Mo5Pt4 (I4/mmm), (110) surface, 5.9 Å film
functional: r2SCAN meta-GGA
electron work function: 4.41 eV

orthorhombic NiVGe (Pnma, #62), (001) facet, 14.0 Å thick
functional: DFT (PBEsol)
electron work function: 4.48 eV

NbW2Mo4 (Fmmm), (100) surface, 7.9 Å film
functional: BEEF-vdW
electron work function: 4.31 eV

cubic barium hexaboride (Pm-3m, #221), (311) facet, 3.8 Å thick
functional: r2SCAN meta-GGA
electron work function: 3.20 eV
experiment: BaB6 (Pm-3m): work function = 3.45 eV (thermionic emission)

tetragonal CoFeTa4 (I422, #97), (100) facet, 9.0 Å thick
functional: DFT (PBEsol)
electron work function: 3.80 eV

RhVAs, (100)-oriented slab, around 12 angstroms thick, outermost arsenic swapped out for bismuth
functional: DFT (PBEsol)
electron work function: 3.92 eV

Ti2N (P-31m), (11-20) surface, 10.2 Å film
functional: BEEF-vdW
electron work function: 3.39 eV

rhombohedral PtMg4Si2 (R-3m, #166), (11-20) facet, 11.0 Å thick
functional: r2SCAN meta-GGA
electron work function: 3.98 eV